AgLiWO₄ (I-4) was studied in WC, where its formation energy equals -1.75 eV/atom. Within HSE06, Hf₄S (Pm-3m) (remark: doubtful: it includes the strain energy of another functional's geometry) is found to have a formation energy of -0.48 eV/atom.